Calculated properties

r²SCAN+rVV10 with HSE06 band edges gives Fm-3m NdTe(100) on P-3m1 Mg3Nb6O11(01-12) (remark: this method failed a lab check: a barrier's change between two metals on one substrate; 4f levels left out) an E_c − E_F at the interface of 0.40 eV and an E_F − E_v at the interface of 0.78 eV. r²SCAN with HSE06 band edges predicts that the ZrSi2/3C-SiC(001) contact (remark: this method failed its lab check) has an E_c − E_F at the interface of 0.47 eV and an E_F − E_v at the interface of 1.75 eV. r²SCAN+rVV10 with HSE06 band edges gives a Cmcm HfGe2(021) contact on F-43m GaAs(110) (remark: this method failed a lab check: a barrier's change between two metals on one substrate) an E_c − E_F at the interface of 0.63 eV and an E_F − E_v at the interface of 0.67 eV. r²SCAN+rVV10 with HSE06 band edges gives a P4_12_12 Ti5Si4(100) contact on P6_3mc CdBr2(0001) [4H polytype] (remark: this method failed a lab check: a barrier's change between two metals on one substrate) an E_c − E_F at the interface of 0.78 eV and an E_F − E_v at the interface of 3.11 eV.